First-principles data

β-MoB (Cmcm), (001) surface, 6.1 Å film
functional: PW91
remark: doubtful: it includes the strain energy of another functional's geometry
surface energy: 3.47 J/m²

AgFeAs(001) surface (P4/nmm), film 18.3 angstroms in thickness
functional: SevenNet-l3i5 (machine-learned potential)
surface energy: 0.36 J/m²

Sn₃Se₂Te(100) surface (Immm), film 8.7 angstroms in thickness
functional: PBE
surface energy: 0.14 J/m²

perovskite CaSnO₃(001) surface, film 8.4 angstroms in thickness
functional: rigid-ion Morse (force field)
surface energy: 1.78 J/m²

rutile TiO2 (P42/mnm), (100) surface, 11.5 Å film
functional: PBE
remark: doubtful: it includes the strain energy of another functional's geometry
surface energy: 0.62 J/m²
measured: TiO2 (rutile, P42/mnm): mean surface energy 2.2 J/m² (surface enthalpy)

TiAl2 (Cmmm), (100) surface, 11.8 Å film
functional: EAM (force field)
surface energy: 1.05 J/m²

AuSn₂(111) surface (Fm-3m), film 11.6 angstroms in thickness
functional: SevenNet-0 (machine-learned potential)
surface energy: 0.26 J/m²

In2GaAlN4 (R3m), (11-20) surface, 8.3 Å film
functional: PET-MAD-S 1.6 (machine-learned potential)
surface energy: 1.45 J/m²

WC-type NbN(11-20) surface (P-6m2), film 7.3 angstroms in thickness
functional: PBEsol
surface energy: 3.23 J/m²

ScH₂Cl(11-20) surface (P6/mmm), film 7.1 angstroms in thickness
functional: WC
remark: doubtful: it includes the strain energy of another functional's geometry
surface energy: 0.54 J/m²

rock salt ScSe(001) surface, film 8.1 angstroms in thickness
functional: PET-OMat-S (machine-learned potential)
surface energy: 0.26 J/m²

ordered In₀.₅Al₀.₅Bi(010) surface (Amm2), film 12.1 angstroms in thickness
functional: r2SCAN
surface energy: 0.31 J/m²